Task: estimate the PBEsol on HSE06 geometries result for B on Si's site next to Mg on Si's site in 4H-SiC (P63mc) (4H polytype, charge -2, spin 1/2, on the quasi-cubic site of Si and the quasi-cubic site of Si, about C1 symmetry, nucleus: Si with 4 C at 1.87 to 1.90 Å, 1.87 Å from the atom with the most spin) (remark: the isotropic part lacks core polarization).
Answer: A_iso(²⁹Si) 22.3 MHz and axial spin-dipolar term b of the ²⁹Si A-tensor (A∥ = a_iso + 2b) 0.26 MHz